{"compound": "WSeS", "space_group": "C2/m", "method": "LDA", "remark": "doubtful: it includes the strain energy of another functional's geometry", "energy of mixing from WSe2 and WS2 in the P63/mmc structure [meV/atom]": 0.341}
{"compound": "monoclinic W4Se7S", "space_group": "Cm, No. 8", "method": "SCAN", "remark": "doubtful: it includes the strain energy of another functional's geometry", "energy of mixing from WSe2 and WS2 in the P63/mmc structure [meV/atom]": 2.061}